Calculated properties

harmonic transition-state theory on r2SCAN+rVV10//rev-vdW-DF2 run on reaction Ru(C6H6)(chd)* → Ru(chd)* + C6H6* on Ru(10-15) precovered with 5.9 O per nm², 1.69 nm² cell, chd: 1,3-cyclohexadiene (remark: the same calculation in rev-vdW-DF2 missed its lab check on clean surfaces' barriers; the layer rearranges into a higher form than its reference, and a lower one may exist; an adsorbate's ring lies on the surface, and has nearly left its metal; the search may have missed a lower arrangement of the layer; may be too fast, as any rise to the separated fragments isn't counted) finished: log10(k1/s⁻¹), forward step, T = 200 °C = 9.4, log10(k1/s⁻¹), forward step, T = 300 °C = 10.0, log10(k1/s⁻¹), forward step, T = 400 °C = 10.5
harmonic transition-state theory on rev-vdW-DF2 run on Ir(acac)3(ad) + O(ad) → Ir(CH3C(O)CHC(CH2)O)(acac)2(ad) + OH(ad) at the iridium (100) surface, acac: acetylacetonate (remark: this method missed its lab check on barriers; the barrier may be too low, as DFT didn't follow the whole path) finished: log₁₀(k1/s⁻¹), forward step, per site with θ = 1 for each adsorbed reactant, T = 200 °C = 5.0, log₁₀(k1/s⁻¹), forward step, per site with θ = 1 for each adsorbed reactant, T = 300 °C = 6.3, log₁₀(k1/s⁻¹), forward step, per site with θ = 1 for each adsorbed reactant, T = 400 °C = 7.1, log10 of the backward rate constant in site⁻¹ s⁻¹ at 300 °C and unit coverages = -7.2
harmonic transition-state theory on RPBE//rev-vdW-DF2 run on *CHCHCCH → *CHCCHC + *H over Rh(100) finished: log10(k1/s⁻¹), forward step, T = 200 °C = 6.5, log10(k1/s⁻¹), forward step, T = 300 °C = 7.7, log10(k1/s⁻¹), forward step, T = 400 °C = 8.5, log10 of the backward rate constant in site⁻¹ s⁻¹ at 300 °C and unit coverages = 7.4
harmonic transition-state theory on RPBE//rev-vdW-DF2 run on the reaction BHI2* → BHI* + I* on Mo(111) (remark: the saddle is mainly another motion than the bond's breaking; a reactant or product has no intact minimum; further bonds break past the saddle) finished: log10(k1/s⁻¹), forward step, T = 200 °C = 12.0, log10(k1/s⁻¹), forward step, T = 300 °C = 12.1, log10(k1/s⁻¹), forward step, T = 400 °C = 12.1, log10 of the probability of reaction per surface impingement from the gas at 300 °C = -2.5
harmonic transition-state theory on r2SCAN+rVV10//rev-vdW-DF2 run on the reaction CHCCHC* → CCHCC* + H* on Al/Ru-terminated RuAl(110) (remark: the same calculation in rev-vdW-DF2 missed its lab check on barriers; the slab's lower magnetic state isn't used) finished: log10(k1/s⁻¹), forward step, T = 200 °C = 6.9, log10(k1/s⁻¹), forward step, T = 300 °C = 8.0, log10(k1/s⁻¹), forward step, T = 400 °C = 8.8, log10 of the backward rate constant in site⁻¹ s⁻¹ at 300 °C and unit coverages = 6.0
harmonic transition-state theory on optB88-vdW//rev-vdW-DF2 run on SiH2* → SiH* + H* on Si/Ti-terminated Ti5Si3(0001) (remark: the same calculation in rev-vdW-DF2 missed its lab check on barriers; the program warned about an electronic state; the barrier may be too low, as DFT didn't follow the whole path) finished: log10(k1/s⁻¹), forward step, T = 200 °C = 9.5, log10(k1/s⁻¹), forward step, T = 300 °C = 10.2, log10(k1/s⁻¹), forward step, T = 400 °C = 10.7, log10 of the backward rate constant in site⁻¹ s⁻¹ at 300 °C and unit coverages = 2.6